DFT results

2H-molybdenum(IV) sulfide, F(S), 2H phase, at the experimental lattice parameters, q = -1 by r2SCAN (remark: such values missed their lab check, which had only other elements) → initial-state S 2p core-level binding energy shift relative to the pristine crystal, averaged over 2 atoms at 3.5 Å from the defect center (higher value of 2 inequivalent site types at that distance) -0.18 eV, initial-state ΔBE(Mo 3d) vs. defect-free crystal (single atom at r = 3.5 Å from defect center) -0.31 eV, initial-state ΔBE(S 2p) vs. defect-free crystal (single atom at r = 3.8 Å from defect center) -0.18 eV, initial-state ΔBE(S 2p) vs. defect-free crystal (single atom at r = 4.1 Å from defect center) -0.26 eV, initial-state S 2p core-level shift (CLS) in binding energy vs. pristine bulk, mean over 2 atoms 4.8 Å from the defect centre -0.48 eV